Calculations on aqueous [Fe(NO3)(OH)(H2O)4] (octahedral, quintet, ligand bound by 1 O; ligand, in any protonation state: nitrate) with B3LYP-D4/C-PCM with no outer waters yield an O–H bond length for the most positively charged H of 0.971 angstrom, a vibrational zero-point energy of 328.0 kJ/mol and a coordination number of the Fe center of 6.
With B3LYP-D4/C-PCM with no outer waters, we obtain for the dication [Hf(C2H4NO2)(OH)(H2O)4]²⁺ in water (pentagonal bipyramidal, singlet, ligand bound by 1 O on N and 1 carbonyl O, protonated at amide N; ligand, in any protonation state: acetohydroxamate) an O–H bond length for the most positively charged H of 0.972 angstrom, a vibrational zero-point energy of 468.1 kJ/mol and a coordination number of the Hf center of 7.
Calculations on [Te(HO2)(OH)3]⁰(aq) (seesaw, singlet, ligand bound by 1 O, protonated at O; ligand, in any protonation state: peroxide) with B3LYP-D4/C-PCM with no outer waters yield an O–H bond length for the most positively charged H of 0.975 angstrom, a vibrational zero-point energy of 148.6 kJ/mol and a coordination number of the Te center of 4.
With B3LYP-D4/C-PCM with no outer waters, we obtain for aqueous [Cd(C6H5O2)(H2O)4]⁺ (distorted octahedral, singlet, ligand bound by 1 phenolic O and 1 phenolic OH, protonated at coordinated phenolic O; ligand, in any protonation state: catecholate) an O–H bond length for the most positively charged H of 0.972 angstrom, a vibrational zero-point energy of 506.1 kJ/mol and a coordination number of the Cd center of 6.
With B3LYP-D4/C-PCM with no outer waters, we obtain for [Cu(HO2)(H2O2)(O2)(H2O)]⁰(aq) (square planar, triplet, ligand bound by 2 O and 1 OH, protonated at O ×2 and coordinated O; ligand, in any protonation state: peroxide) (remark: a ligand is largely a radical, so the oxidation state is only formal) an O–H bond length for the most positively charged H of 0.972 angstrom, a vibrational zero-point energy of 198.0 kJ/mol and a coordination number of the Cu center of 4.
Calculations on the dication [Hg(C3H4N2)2(H2O)2]²⁺ in water (distorted seesaw, singlet, ligand bound by 2 ring N, protonated at ring N ×2; ligand, in any protonation state: pyrazole) with B3LYP-D4/C-PCM with no outer waters yield an O–H bond length for the most positively charged H of 0.970 angstrom, a vibrational zero-point energy of 508.4 kJ/mol and a coordination number of the Hg center of 4.
Calculations on aqueous [VO(C5H7O2)(H2O)3]⁺ (distorted octahedral, doublet, ligand bound by 2 carbonyl O; ligand, in any protonation state: acetylacetonate) with B3LYP-D4/C-PCM with no outer waters yield an O–H bond length for the most positively charged H of 0.972 angstrom, a vibrational zero-point energy of 498.5 kJ/mol and a coordination number of the V center of 6.
Calculations on [Cr(C5H7O2)(OH)(H2O)3]⁺(aq) (octahedral, quartet, ligand bound by 2 carbonyl O; ligand, in any protonation state: acetylacetonate) with B3LYP-D4/C-PCM with no outer waters yield an O–H bond length for the most positively charged H of 0.972 angstrom, a vibrational zero-point energy of 526.2 kJ/mol and a coordination number of the Cr center of 6.
With B3LYP-D4/C-PCM with no outer waters, we obtain for [Ge(C6H4O2)(H2O)]⁰(aq) (trigonal pyramidal, singlet, ligand bound by 2 phenolic O; ligand, in any protonation state: catecholate) an O–H bond length for the most positively charged H of 0.973 angstrom, a vibrational zero-point energy of 292.9 kJ/mol and a coordination number of the Ge center of 3.
Calculations on [V(H2PO4)(OH)(H2O)4]⁺(aq) (octahedral, triplet, ligand bound by 1 phosphoryl O, protonated at phosphoryl O ×2; ligand, in any protonation state: phosphate) with B3LYP-D4/C-PCM with no outer waters yield an O–H bond length for the most positively charged H of 0.972 angstrom, a vibrational zero-point energy of 400.3 kJ/mol and a coordination number of the V center of 6.
With B3LYP-D4/C-PCM with no outer waters, we obtain for aqueous [Zr(C6H5O3)(OH)3(H2O)] (distorted octahedral, singlet, ligand bound by 1 carbonyl O and 1 phenolic O; ligand, in any protonation state: maltolate) an O–H bond length for the most positively charged H of 0.971 angstrom, a vibrational zero-point energy of 424.3 kJ/mol and a coordination number of the Zr center of 6.
With B3LYP-D4/C-PCM with no outer waters, we obtain for aqueous [Cr(C3H4N2)2(H2O)4]³⁺ (octahedral, quartet, ligand bound by 2 ring N, protonated at ring N ×2; ligand, in any protonation state: pyrazole) an O–H bond length for the most positively charged H of 0.974 angstrom, a vibrational zero-point energy of 655.2 kJ/mol and a coordination number of the Cr center of 6.
With B3LYP-D4/C-PCM with no outer waters, we obtain for the aqueous [Fe(C3H2O4)(OH)(H2O)2]⁻ ion (trigonal bipyramidal, quintet, ligand bound by 2 carboxyl O; ligand, in any protonation state: malonate) an O–H bond length for the most positively charged H of 0.971 angstrom, a vibrational zero-point energy of 298.0 kJ/mol and a coordination number of the Fe center of 5.
Calculations on the aqueous [La(SO4)2(H2O)7]⁻ ion (capped square antiprismatic, singlet, ligand bound by 2 sulfuryl O; ligand, in any protonation state: sulfate) with B3LYP-D4/C-PCM with no outer waters yield an O–H bond length for the most positively charged H of 0.970 angstrom, a vibrational zero-point energy of 536.2 kJ/mol and a coordination number of the La center of 9.
Calculations on the dication [Zr(C4H4O5)(H2O)5]²⁺ in water (distorted capped trigonal prismatic, singlet, ligand bound by 1 alcohol O and 1 carboxyl O, protonated at carboxyl O; ligand, in any protonation state: L-malate) with B3LYP-D4/C-PCM with no outer waters yield an O–H bond length for the most positively charged H of 0.972 angstrom, a vibrational zero-point energy of 555.1 kJ/mol and a coordination number of the Zr center of 7.
Calculations on aqueous [NbO(C2HO4)(C2O4)(H2O)2] (distorted pentagonal bipyramidal, singlet, ligand bound by 4 carboxyl O, protonated at carboxyl O; ligand, in any protonation state: oxalate) with B3LYP-D4/C-PCM with no outer waters yield an O–H bond length for the most positively charged H of 0.981 angstrom, a vibrational zero-point energy of 313.2 kJ/mol and a coordination number of the Nb center of 7.
With B3LYP-D4/C-PCM with no outer waters, we obtain for the aqueous [Ta(H3SiO4)2(OH)4]⁻ ion (octahedral, singlet, ligand bound by 2 O, protonated at O ×6; ligand, in any protonation state: silicate) an O–H bond length for the most positively charged H of 0.969 angstrom, a vibrational zero-point energy of 387.9 kJ/mol and a coordination number of the Ta center of 6.
Calculations on [Mn(C6H6O7)(H2O)3]⁰(aq) (octahedral, sextet, ligand bound by 1 alcohol OH and 2 carboxyl O, protonated at carboxyl O and coordinated alcohol O; ligand, in any protonation state: citrate) with B3LYP-D4/C-PCM with no outer waters yield an O–H bond length for the most positively charged H of 0.971 angstrom, a vibrational zero-point energy of 527.6 kJ/mol and a coordination number of the Mn center of 6.
With B3LYP-D4/C-PCM with no outer waters, we obtain for [Zn(C3H4N2)2(OH)(H2O)2]⁺(aq) (trigonal bipyramidal, singlet, ligand bound by 2 ring N, protonated at ring N ×2; ligand, in any protonation state: pyrazole) an O–H bond length for the most positively charged H of 0.971 angstrom, a vibrational zero-point energy of 542.4 kJ/mol and a coordination number of the Zn center of 5.